bare MgO(100) surface, surface Mg atom (bonded to 5 O, and to B of the adsorbate; level with the adsorbate-free surface's top heavy atom; one of 2 alike) beside reacted B2H6 (rearranged), surface coverage 0.71 nm⁻² by PBEsol ΔSCF on r2SCAN+rVV10 geometries (remark: its lab check passed, but had no case like this; its calibration, in a metal, may not carry over; other products may be lower) => core-level Mg 2p3/2 binding energy (from the vacuum level of the adsorbate-free surface, calibrated to one measured line) 53.76 eV